free-standing (101) slab of tetragonal (P42/nmc) ZrO$_2$ with 6 cation layers, 3.6 × 3.6 × 5.2 Å cell setting, bare surfaces, 2 Zr replaced by In in the 2nd cation layer and 1 O removed from the slab per 45 Å² cell | r2SCAN+rVV10 (remark: not checked against measurements) | average effective coordination number (ECN) of indium atoms: 6.25 | average length of the bonds formed by indium: 2.211 angstrom | mean QTAIM charge of In: 2.01 e | shortest In–In distance: 3.60 angstrom | minimum In–oxygen vacancy separation: 4.09 angstrom | bond-vector change averaged over bonds far from the dopants: 0.03 angstrom
(0001) slab in vacuum with 7 cation layers cleaved from bulk wurtzite GaN (space group P6_3mc), p(2×2), +P face capped with 3 OH⁻ and −P face with 3 H⁺, 1 In on Ga sites per 35 Å², dopants in the central layers | r2SCAN+rVV10 (remark: not checked against measurements) | average effective coordination number (ECN) of indium atoms: 4.0 | average length of the bonds formed by indium: 2.090 angstrom | mean QTAIM charge of In: 1.56 e | bond-vector change averaged over bonds far from the dopants: 0.01 angstrom